DFT results

interstitial H near the interface of SiO2 on relaxed Si0.5Ge0.5(001) (1.0 Å deep in a-SiO2 from interface 2, 1 Ge + 1 Si bonded in charge state +1, 1 Si bonded in charge state -1) was studied in HSE (remark: one site in one model; this method missed its lab check), where its transition level above valence band of Si0.5Ge0.5 (+1/-1) equals 0.58 eV, its transition level below conduction band of Si0.5Ge0.5 (+1/-1) equals 0.35 eV, its transition level above valence band of amorphous SiO2 (+1/-1) equals 4.84 eV and its transition level below conduction band of amorphous SiO2 (+1/-1) equals 2.63 eV. a Si vacancy with added 3 H near the interface of pseudomorphic Si0.5Ge0.5 on Si(001) (3.4 Å from interface 1 on the Si side) was studied in HISS (remark: one site in one model; one charge is only metastable; the same calculation in HSE06 missed its lab check), where its transition level above valence band of Si0.5Ge0.5 (+1/0) equals -0.25 eV.